Computed values

[r2SCAN] Al4SbAs3 (P-43m), As 3d core level, reference: arsenic, in space group 166: binding energy with respect to the top of the valence band = 40.12 eV, shift in binding energy = -1.58 eV, initial-state BE shift = -2.09 eV, core-hole screening contribution to the binding energy shift = 0.51 eV
[r2SCAN and r2SCAN+rVV10] CdIn4P4Se (R3m, rhombohedral): ordinary index of refraction n_o (E ⊥ c) = 3.018, refractive index for light polarized along the c axis = 3.017